crystal	space group	theory	result
orthorhombic La1 Ni1 Sn2	#63	r2SCAN	volume 23.6 Å³/atom
rhombohedral C4 N1 Ti8	#166	r2SCAN	formation energy -1.02 eV/atom